According to r2SCAN+U, CoZnCaF₆ [P3̄1c] (300 K) has a frequency ω at which the normalized cumulative κ_L of 100 nm grains reaches 50% of 76 cm-1 and a frequency ω at which the normalized cumulative κ_L of 100 nm grains reaches 90% of 205 cm-1.
According to r2SCAN+rVV10, NbOI₃ [C2] (600 K) has a frequency ω at which the normalized cumulative κ_L of 100 nm grains reaches 50% of 149 cm-1 and a frequency ω at which the normalized cumulative κ_L of 100 nm grains reaches 90% of 751 cm-1.
According to r2SCAN+rVV10, In2Te2S [Imm2] (at 300 K) has a frequency ω at which the normalized cumulative κ_L of 100 nm grains reaches 50% of 37 cm-1 and a frequency ω at which the normalized cumulative κ_L of 100 nm grains reaches 90% of 74 cm-1.
According to r²SCAN, Ga₂Ca₅N₄ [Cmce] (600 K) has a frequency ω at which the normalized cumulative κ_L of 100 nm grains reaches 50% of 73 cm-1 and a frequency ω at which the normalized cumulative κ_L of 100 nm grains reaches 90% of 231 cm-1.